Calculated properties

| Compound | System | Functional | Remark | ¹⁷O quadrupolar coupling constant C_Q [MHz] | η (EFG) |
|---|---|---|---|---|---|
| non-crystalline InGaZnO4 | O atom (bonded to 2 Ga and 2 Zn; 2.86 Å from the defect) at interstitial H (charge -1; as H on metal; nearest metals Ga at 1.6 Å, Ga at 2.6 Å, In at 2.7 Å, Zn at 2.9 Å and Ga at 3.0 Å) | DFT (r2SCAN) | such values missed their lab check; a learned potential made the glass; usually not the lowest form at this charge | -3.91 | 0.59 |